Calculated properties

- Mn2Fe2CoNi3 [Fmmm]: PBEsol (remark: doubtful: the cells may differ in a second way, such as a distortion that only some of them made, so their differences needn't come from the stated change) formation energy -0.01 eV/atom
- Ti2Mg3Al3 [Pmmm]: PBEsol formation energy -0.16 eV/atom
- PtAg2CuIn2 [P3m1]: PBEsol formation energy -0.12 eV/atom
- Bi2Si3S9 [P6_3/m]: rev-vdW-DF2 formation energy -0.52 eV/atom
- Bi4O3Te3 [R3m]: MACE-MPA-0+D3(BJ) (machine-learned potential) formation energy -0.64 eV/atom
- PtZn [Pmmn]: PET-OMAD-S (machine-learned potential) formation energy -0.43 eV/atom
- AgYIn2I6 [R3]: r2SCAN-L (remark: doubtful: it includes the strain energy of another functional's geometry) formation energy -1.02 eV/atom
- Ta3W [Immm]: HSE06 formation energy -0.07 eV/atom
- Y3O4Br [P4/mmm]: BLYP formation energy -3.45 eV/atom
- FeGa2Al6 [P-62m]: HSE06 formation energy -0.01 eV/atom
- TaCo4Au [F-43m]: TM (remark: doubtful) formation energy -0.09 eV/atom
- Ta6Pd7 [R-3m]: HSE06 formation energy -0.21 eV/atom
- EuSnSeTe [I-4m2]: MACE-MPA-0 (machine-learned potential) formation energy -1.11 eV/atom
- Ru3Ga [Pm-3m]: PBEsol formation energy 0.16 eV/atom
- Au2CdSiSe4 [Pmn2_1]: vdW-DF (remark: doubtful: it includes the strain energy of another functional's geometry) formation energy -0.18 eV/atom
- MgAgP [P4/nmm]: MS2 formation energy -0.29 eV/atom
- Ca5MgIr2O12 [P1]: r²SCAN formation energy -2.31 eV/atom
- FePt2Ga [I4/mmm]: optB88-vdW (remark: doubtful: it includes the strain energy of another functional's geometry) formation energy -0.32 eV/atom
- La3Y2AlO9 [P3m1]: HSE06 formation energy -3.31 eV/atom
- HfMoSi3C5 [P3m1]: PET-MAD-S 1.6 (machine-learned potential) formation energy -0.08 eV/atom
- YMnSb2 [P4/nmm]: LDA (remark: doubtful: it includes the strain energy of another functional's geometry) formation energy -0.50 eV/atom
- TiGeO4 [I-4]: optB86b-vdW formation energy -2.41 eV/atom
- Y2Pt3PdGa2 [P3m1]: r2SCAN+SOC formation energy -1.08 eV/atom
- BSc3Al3Sb7 [R3m]: r²SCAN formation energy -0.21 eV/atom
- Ir3Ni4 [C2/m]: PET-OMat-S (machine-learned potential) formation energy 0.00 eV/atom
- Hg3Zn4S5Se2 [R3m]: MACE-MPA-0 (machine-learned potential) formation energy -0.48 eV/atom
- CsNaCd2Sb2 [P-3m1]: PBEsol formation energy -0.35 eV/atom
- CaAuSb [P63mc]: LAK (remark: doubtful: it includes the strain energy of another functional's geometry) formation energy -0.82 eV/atom
- Gd2Mn2O7 [C2/m]: r²SCAN (remark: doubtful: it includes the strain energy of another functional's geometry) formation energy -2.64 eV/atom
- Hf3Zr3PdSb2 [P-62m]: r²SCAN formation energy -0.67 eV/atom
- ZnAl4As4Te [R3m]: PBEsol formation energy -0.41 eV/atom
- Au2N4TeSe [P-1], P-1 order with 100% unlike pairs: PET-OMat-S+D3(BJ) (machine-learned potential) (remark: doubtful: it relaxed to a cell whose proportions differ from the given one's by over 8%) formation energy -0.02 eV/atom